{"compound": "ZrTi4N5", "space_group": "R-3m", "system": "neutral B interstitial, 40-atom cell", "method": "r²SCAN", "density of states within about 0.4 eV of the Fermi level [states/eV per atom]": 0.375}
{"compound": "Re3MoO12", "space_group": "No. 123", "system": "neutral molybdenum-on-rhenium antisite defect (site 2 of 2), 32-atom cell", "method": "r²SCAN", "density of states within about 0.4 eV of the Fermi level [states/eV per atom]": 0.185}